DFT results

crystal; symmetry; method; remark; E_mix (ref. ScSe and PbSe, both Fm-3m) [meV per atom]
ScPbSe2; P4/mmm; LAK; doubtful: it includes the strain energy of another functional's geometry; 232.9